Calculated properties

1. PdIr₉W₂ (P4/mmm), Ni-for-Pd substitution, 1/4 substitution: HSE06 ΔE_sub -0.04 eV
2. (101) AgTi₂ surface (I4/mmm), 5.6 Å thin film: PBEsol+DMFT max. long-lived d moment (PM state) 0.793 Bohr magnetons, largest instantaneous d-electron local moment 1.851 Bohr magnetons, quasiparticle mass enhancement factor m*/m_b 1.540
3. Ni₃Sc₂Si (P6₃/mmc): rev-vdW-DF2 density of states within about 0.4 eV of the Fermi energy 0.626 states/eV per atom
4. InSbTe₃ (Cm): r2SCAN+D3(BJ) cell volume per atom 32.3 A^3/atom